Calculated properties

When the reaction Ru(tmm)(CO)3 → Ru(tmm)(CO)2* + CO* (Ru(tmm)(CO)3 = tricarbonyl(trimethylenemethane)ruthenium) on Ru(0001), with a quarter layer of O in hcp hollows (2×2) (1.01 nm² cell) is calculated with r2SCAN+rVV10 (remark: not checked against measurements), the ΔE_rxn (separated reactants → adsorbed products) is -3.43 eV.
When the decomposition of surface-bound CH2CCH to surface-bound CHCCH and hydrogen adatom on Mo(110) is calculated with RPBE//rev-vdW-DF2 (remark: not checked against measurements), the reaction energy relative to isolated adsorbed species, without coadsorbate interactions is -0.17 eV.